First-principles data

crystal & case & theory & remark & result \\
\hline
Si–O bond cleavage in the silicon oxynitride cluster model Si(NHSiH$_3$)$_2$(OH)-OSiH$_3$ by HF together with H$_3$O⁺ in aqueous solution & reactants plus 3 explicit H2O, preformed etchant complex conc. 1 M, associative mechanism & PBE0-D3(BJ)/SMD//B3LYP-D4 & this method missed its lab check & Gibbs energy barrier at 25 °C (largest rise from the reactants or any minimum reached first) 41.9 kJ/mol; log10 of the Eyring rate per bond in s⁻¹ (25 °C, 1 mol/L of preassociated etchant) 5.5 \\
the aqueous cleavage of the Si-H bond of SiH-H on an edge of a ten-atom cage cut from silicon and capped with H, as on a (100) face (a cluster model of silicon) by HF2⁻ & 3 further explicit waters, etchant at 1 mol/L, associative path & ωB97M-V/SMD//B3LYP-D4 & this method missed its lab check; a structure keeps a stray imaginary mode; the vibrations don't confirm a saddle; B3LYP-D4 and ωB97M-V disagree, so the saddle may be misplaced & Gibbs energy barrier at 25 °C (largest rise from the reactants or any minimum reached first) 96.2 kJ/mol; log10 of the Eyring rate per bond in s⁻¹ (25 °C, 1 mol/L of etchant) -4.1; log10 of the second-order Eyring rate constant per bond in L mol⁻¹ s⁻¹ (25 °C, dilute limit) -4.1 \\
the aqueous cleavage of the Ge-S bond of GeH2(OH)-SGeH3 (a cluster model of GeS2) by HBr & 3 further explicit waters, etchant at 1 mol/L, its parts already together, direct path with no adduct & ωB97M-V/SMD//B3LYP-D4 & this method missed its lab check & Gibbs energy barrier at 25 °C (largest rise from the reactants or any minimum reached first) 73.6 kJ/mol; log10 of the Eyring rate per bond in s⁻¹ (25 °C, 1 mol/L of preassociated etchant) -0.1 \\
the aqueous cleavage of the Si-O bond of Si(OH)3-OCH3 (a cluster model of deposited SiO2) by F⁻ & 3 further explicit waters, etchant at 1 mol/L, associative path & r2SCAN-D4/SMD//B3LYP-D4 & this method missed its lab check & Gibbs energy barrier at 25 °C (largest rise from the reactants or any minimum reached first) 58.3 kJ/mol; log10 of the Eyring rate per bond in s⁻¹ (25 °C, 1 mol/L of etchant) 2.6 \\
hydrolysis of the Si–N bond in the silicon nitride cluster model SiF$_3$-NH$_2$ by water in aqueous solution & associative pathway in pure water, 3 extra explicit H2O & LC-ωPBE-D3(BJ)/SMD//B3LYP-D4 & this method missed its lab check; ωB97M-V's Si-N barriers are far below those from measured etch rates & Gibbs energy barrier at 25 °C (largest rise from the reactants or any minimum reached first, even off the path) 44.5 kJ/mol; log10 of the Eyring rate per bond in s⁻¹ (25 °C, in pure water) 5.0 \\
the aqueous cleavage of the Si-Si bond of SiH(OH)2-SiH3 (a cluster model of silicon) by water & 3 further explicit waters, in pure water, direct path with no adduct & ωB97M-V/SMD//B3LYP-D4 & this method missed its lab check & Gibbs energy barrier at 25 °C (largest rise from the reactants or any minimum reached first) 93.9 kJ/mol; log10 of the Eyring rate per bond in s⁻¹ (25 °C, in pure water) -3.7 \\
aqueous cleavage of the In-O bond of In(OH)2(H2O)-OZn(OH)(H2O)2 (a cluster model of an oxide of In, Ga, Zn or Sn, such as IGZO or ITO) by H3PO4 & 3 extra explicit H2O, [etchant] = 1 M, incoming ligand coordinates to the metal first & r2SCAN-D4/SMD//B3LYP-D4 & this method missed its lab check; the metal has fewer neighbors than in many solids, so may react far more easily than its film; the metal may hold too few waters; ωB97M-V's barriers on metals are below measured ones; forms with a further bridge, which can be much lower, were left out & Gibbs energy barrier at 25 °C (largest rise from the reactants or any minimum reached first) 27.0 kJ/mol; log10 of the Eyring rate per bond in s⁻¹ (25 °C, 1 mol/L of etchant) 8.1 \\
neutral aqueous hydrolysis of SiCl$_3$-Cl at the Si–Cl bond & associative pathway in pure water, 3 extra explicit H2O & DLPNO-CCSD(T)/CBS//B3LYP-D4 plus ωB97M-V/SMD solvation & this method missed its lab check & Gibbs energy barrier at 25 °C (largest rise from the reactants or any minimum reached first) 51.3 kJ/mol; log10 of the Eyring rate per bond in s⁻¹ (25 °C, in pure water) 3.8 \\
F⁻-promoted hydrolytic cleavage of the Si–N bond of Si(NHSiH$_3$)$_2$(OH)-NHSiH$_3$ (a cluster representing silicon nitride) in water & explicit solvation by 3 further H2O, 1 mol dm⁻³ etchant, by an associative mechanism & ωB97M-V/C-PCM//B3LYP-D4 & this method missed its lab check; ωB97M-V's Si-N barriers are far below those from measured etch rates & Gibbs energy barrier at 25 °C (largest rise from the reactants or any minimum reached first) 93.2 kJ/mol; log10 of the Eyring rate per bond in s⁻¹ (25 °C, 1 mol/L of etchant) -3.5 \\
aqueous Si(OSiH$_3$)$_3$-NHSiH$_3$ + HF reaction (Si–N cleavage, silicon oxynitride cluster model) & explicit solvation by 3 further H2O, 1 mol dm⁻³ etchant, by an associative mechanism & PBE0-D3(BJ)/SMD//B3LYP-D4 & this method missed its lab check; ωB97M-V's Si-N barriers are far below those from measured etch rates & Gibbs energy barrier at 25 °C (largest rise from the reactants or any minimum reached first) 61.0 kJ/mol; log10 of the Eyring rate per bond in s⁻¹ (25 °C, 1 mol/L of etchant) 2.1 \\
Si–N bond cleavage by HF together with H$_3$O⁺ in the silicon nitride cluster model SiF$_3$-NH$_2$ in aqueous solution & associative alternative to the most favorable pathway found, 1 M etchant as a preformed complex, 3 added explicit waters & ωB97M-V/SMD//B3LYP-D4 & this method missed its lab check; ωB97M-V's Si-N barriers are far below those from measured etch rates & Gibbs energy barrier at 25 °C (largest rise from the reactants or any minimum reached first) 73.7 kJ/mol \\
oxidation of the Si-Si bond in the silicon cluster model SiH$_2$(SiH$_3$)-SiH$_3$ by aqueous H$_2$O$_2$/NH$_3$ & 3 extra explicit H2O, preassociated etchant at 1 mol/L, multistep oxidation & ωB97M-V/C-PCM//B3LYP-D4 & this method missed its lab check & Gibbs energy barrier at 25 °C (largest rise from the reactants or any minimum reached first) 90.6 kJ/mol; log10 of the Eyring rate per bond in s⁻¹ (25 °C, 1 mol/L of preassociated etchant) -3.1 \\
the aqueous cleavage of the Si-N bond of Si(NH2)3-NH2 (a cluster model of silicon nitride) by water (helped by H3PO4) & 3 further explicit waters, etchant at 1 mol/L, an alternative to the lowest path found, associative path & r2SCAN-D4/SMD//B3LYP-D4 & this method missed its lab check; ωB97M-V's Si-N barriers are far below those from measured etch rates & Gibbs energy barrier at 25 °C (largest rise from the reactants or any minimum reached first) 36.1 kJ/mol \\
aqueous oxidation of the Si-P bond of SiH2(OH)-PH2 (a cluster model of phosphorus-doped silicon) by peracetic acid & alternative path (not the lowest found) via multi-step oxidation, 3 extra explicit waters, 1 M etchant & ωB97M-V/C-PCM//B3LYP-D4 & this method missed its lab check & Gibbs energy barrier at 25 °C (largest rise from the reactants or any minimum reached first) 92.4 kJ/mol \\
aqueous-phase rupture of the Hf–N linkage in Hf(OH)$_3$-NH$_2$, a molecular model of surface-oxidised hafnium nitride, by water alone & hydrolysis in pure water, 3 additional explicit water molecules & ωB97M-V/SMD//B3LYP-D4 & this method missed its lab check; the metal has fewer neighbors than in many solids, so may react far more easily than its film; the metal may hold too few waters; ωB97M-V's barriers on metals are below measured ones & Gibbs energy barrier at 25 °C (largest rise from the reactants or any minimum reached first) 55.5 kJ/mol; log10 of the Eyring rate per bond in s⁻¹ (25 °C, in pure water) 3.1 \\
aqueous reaction of H$_3$PO$_4$ with Si(NH$_2$)F$_2$–N(SiH$_3$)$_2$ (a molecular model of silicon nitride) to cleave the Si–N linkage & 3 additional explicit water molecules, 1 M etchant, associative pathway, not the lowest path found & LC-ωPBE-D3(BJ)/SMD//B3LYP-D4 & this method missed its lab check; ωB97M-V's Si-N barriers are far below those from measured etch rates & Gibbs energy barrier at 25 °C (largest rise from the reactants or any minimum reached first) 51.3 kJ/mol \\
wet-etch step in which aqueous F⁻ breaks the Sc-O bond of the Sc$_2$O$_3$ cluster model ScF$_2$(H$_2$O)-OSc(OH)$_2$(H$_2$O) & 3 additional explicit waters, etchant concentration 1 mol L⁻¹, via initial coordination of the entering ligand to the metal, not the lowest route located & LC-ωPBE-D3(BJ)/SMD//B3LYP-D4 & this method missed its lab check; the metal has fewer neighbors than in many solids, so may react far more easily than its film; the metal may hold too few waters; ωB97M-V's barriers on metals are below measured ones; forms with a further bridge, which can be much lower, were left out & Gibbs energy barrier at 25 °C (largest rise from the reactants or any minimum reached first) 52.9 kJ/mol \\
wet-etch step in which aqueous F⁻ breaks the Si-O bond of the SiO$_2$ cluster model SiF$_3$-OSi(OH)$_3$ & 3 additional explicit water molecules, 1 M etchant, associative pathway, not the lowest path found & PBE0-D3(BJ)/SMD//B3LYP-D4 & this method missed its lab check; rough, as a constrained structure stands in for a saddle & Gibbs energy barrier at 25 °C (largest rise from the reactants or any minimum reached first) 54.2 kJ/mol \\
aqueous reaction of HF with Si(NH$_2$)$_2$F–NHSiH$_3$ (a molecular model of silicon nitride) to cleave the Si–N linkage & 1 further explicit water, etchant at 1 mol/L, an alternative to the lowest path found, associative path & PBE0-D3(BJ)/SMD//B3LYP-D4 & this method missed its lab check; ωB97M-V's Si-N barriers are far below those from measured etch rates & Gibbs energy barrier at 25 °C (largest rise from the reactants or any minimum reached first) 87.9 kJ/mol \\
aqueous oxidation of the Si-H bond of SiH(SiH3)2-H (a cluster model of silicon) by H2O2 with NH3 & 3 extra explicit H2O, preassociated etchant at 1 mol/L, multistep oxidation & ωB97M-V/SMD//B3LYP-D4 & this method missed its lab check & Gibbs energy barrier at 25 °C (largest rise from the reactants or any minimum reached first) 112.9 kJ/mol; log10 of the Eyring rate per bond in s⁻¹ (25 °C, 1 mol/L of preassociated etchant) -7.0 \\
aqueous cleavage of the Si-Si bond of Si(BH3⁻)(SiH3)(OH)-SiH3 (a cluster model of silicon with boron) by OH⁻ & explicit solvation by 3 further H2O, 1 mol dm⁻³ etchant, by an associative mechanism & r2SCAN-D4/SMD//B3LYP-D4 & this method missed its lab check; continuum solvation is poor at so high a charge & Gibbs energy barrier at 25 °C (largest rise from the reactants or any minimum reached first) 73.8 kJ/mol; log10 of the Eyring rate per bond in s⁻¹ (25 °C, 1 mol/L of etchant) -0.1 \\
Ge–Ge bond scission by HF$_2$⁻ in water for the germanium model cluster GeH$_2$(GeH$_3$)–GeH$_3$ & explicit solvation by 3 extra waters, 1 molar etchant, direct channel, not via an adduct & ωB97M-V/C-PCM//B3LYP-D4 & this method missed its lab check; a lower path may exist; ωB97M-V's barriers for Ge and SiGe are far above those from measured etch rates & Gibbs energy barrier at 25 °C (largest rise from the reactants or any minimum reached first) 156.2 kJ/mol; log10 of the Eyring rate per bond in s⁻¹ (25 °C, 1 mol/L of etchant) -14.6 \\
reaction in which aqueous peracetic acid oxidizes the silicon–hydrogen bond of the Si(GeH$_3$)$_2$(OH)-H cluster model for SiGe & microsolvated by 3 additional H2O, c(etchant) = 1 mol/L, oxidation in multiple steps & ωB97M-V/C-PCM//B3LYP-D4 & this method missed its lab check & Gibbs energy barrier at 25 °C (largest rise from the reactants or any minimum reached first) 114.5 kJ/mol; log10 of the Eyring rate per bond in s⁻¹ (25 °C, 1 mol/L of etchant) -7.3 \\
the aqueous oxidation of the Si-Si bond of SiF3-Si(SiH3)3 (a cluster model of silicon) by H2O2 & 3 further explicit waters, etchant at 1 mol/L, multistep oxidation & r2SCAN-D4/SMD//B3LYP-D4 & this method missed its lab check & Gibbs energy barrier at 25 °C (largest rise from the reactants or any minimum reached first) 27.8 kJ/mol; log10 of the Eyring rate per bond in s⁻¹ (25 °C, 1 mol/L of etchant) 7.9 \\